First-principles data

formula, space group, case, functional, remark, result
α-alumina, -, "aluminum-site chromium, charge +2, spin 1/2, about C1 symmetry, nucleus: Al with 6 O at 1.84 to 1.95 Å, 3.3 Å from the atom with the most spin", r2SCAN on HSE06 geometries, the isotropic part lacks core polarization, ²⁷Al isotropic hyperfine coupling constant 9.39 MHz; b(²⁷Al) = (A∥ − A_iso)/2 1.32 MHz
"Si(110), with one H on each top Si atom", -, "etch step (*Si)(*SiH)2SiCl + HF(g) → (*Si)(*SiH)SiClF + *SiH2 (HF breaking the Si-Si chain bond), 1.25 nm² cell", rev-vdW-DF2//r2SCAN+rVV10, not checked against measurements, E_ads = E(surface + reactant) − E(surface) − E(reactant) -0.22 eV; energy of the product state with respect to the non-interacting reactants 0.28 eV
Mo (molybdenum), "Im-3m, no. 229", "cleavage fracture on a (100) plane decorated with Mg_Mo substitutional defects, Mg at the cleaved surface after relaxation, Mg areal density 2.52 nm⁻², i.e. 1 per 4 in-plane primitive cells, uncharged cell, interlayer spacing 1.58 Å at the cut", DFT-r2SCAN, r2SCAN probably overstates the clean faces' magnetism, q_Bader(Mg) 1.26 e; minimum Mg-Mo distance 2.912 angstrom; vertical position of Mg with respect to the outermost host atom (positive outward) 0.51 angstrom
wurtzite aluminum nitride, "P63mc, no. 186", "scandium-nitrogen pair (Sc_Al–N_i), charge +2, spin 1/2, about Cs symmetry, nucleus: N with 3 Al at 1.86 to 1.91 Å and 1 Sc at 2.02 Å, 2.8 Å from the atom with the most spin, mean of 2 alike", DFT-HSE06, -, net p-electron spin within the atom's projector augmented-wave sphere 0.013 electrons
free-standing (111) slab of polar orthorhombic (Pca21) HfO2 with 3 cation layers, -, "c as the polar axis, 4 O removed from each side per 45 Å² cell, 2 F added for every O removed", one-shot HSE06 on r2SCAN+rVV10 orbitals and geometries, not checked against measurements, ΔE_bulk of the parent phase relative to the m-phase (P21/c) 71.9 meV per cation
HfZrO4 (HZO), "P21, no. 4", "hafnium-site rhodium, chemically ordered alloy", r2SCAN with HSE06 band edges, a charge may not be stable; the carriers may be the host's own, maximum stable charge state 3 e
gaseous InHI, -, name: hydridoiodoindium, binary-encounter-Bethe (BEB) theory on G0W0 levels//ωB97X-D3(BJ), not checked against measurements, total cross section for ionization by electron impact at 70 eV 10.7 Å²; total cross section for ionization by electron impact at 100 eV 9.93 Å²; total cross section for ionization by electron impact at 200 eV 7.54 Å²; total cross section for ionization by electron impact at 500 eV 4.38 Å²; total cross section for ionization by electron impact at 1000 eV 2.66 Å²
Cu, Fm-3m, "Ni-C pair (Ni on Cu's site and interstitial C), 108-site supercell, 3.13 Å apart, sharing 3 host neighbours, C beside 6 Cu", PBEsol on rescaled r2SCAN geometries, not checked against measurements; may not be converged with the k-mesh, binding energy (positive for attraction) -0.043 eV
Li diffusion in bulk Rh, -, -, DFT-PBEsol, the same calculation in r2SCAN missed its lab check, diffusion barrier of the Li_RhV_Rh pair 1.75 eV; migration barrier of the Li interstitial or interstitialcy 1.69 eV
amorphous gallium-zinc oxide (2:1 Ga:Zn), -, "Ga atom (bonded to 4 O; 3.33 Å from the defect) at an O vacancy holding two H (charge +2; as one H on metal and a hydroxyl; the missing O was bonded to 2 Ga and 1 Zn; nearest metals Ga at 1.8 Å, Ga at 1.9 Å, Zn at 3.2 Å, Ga at 3.4 Å and Ga at 3.5 Å)", DFT-r2SCAN, "such values missed their lab check; a learned potential made the glass; the sign means little, as η is near 1", ⁷¹Ga quadrupole coupling constant (C_Q) 11.9 MHz; asymmetry parameter η of the electric field gradient tensor 0.96
(001)-oriented CuCl2 surface, -, "reaction Cu(SCH3)2* → Cu vacancy + Cu(SCH3)2(g) at a top Cu atom (originally bonded to 4 Cl), 1.67 nm^2 surface supercell", rev-vdW-DF2//r2SCAN+rVV10, not checked against measurements; a lower magnetic state may exist; its electronic state is in doubt, etch product desorption energy 3.44 eV
polar orthorhombic (Pca21) Hf0.5Zr0.5O2 with Sr on 3.12% of the cation sites and compensating vacancies on 1.56% of the O sites, -, "(111) film at 0% biaxial strain, one quasi-random Zr16Hf15SrO63 cell, uniform polarization reversal through the tetragonal structure", HSE06 on r2SCAN+rVV10 geometries, not checked against measurements, ferroelectric switching barrier 53.5 meV per formula unit